| formula | symmetry | theory | R(450 nm) [%] | R(550 nm) [%] | R(633 nm) [%] | R(650 nm) [%] |
|---|---|---|---|---|---|---|
| ScPt2Au | I4/mmm | DFT (r2SCAN) | 48 | 54 | 60 | 59 |
| hexagonal Nb4SiC2As | P-6m2, No. 187 | DFT (r2SCAN) | 48 | 51 | 56 | 58 |
| tetragonal Sc3Te | P4/mmm, No. 123 | DFT (r2SCAN) | 38 | 37 | 39 | 40 |
| orthorhombic AuPt2Ba3 | Cmmm, No. 65 | DFT (r2SCAN) | 45 | 45 | 44 | 43 |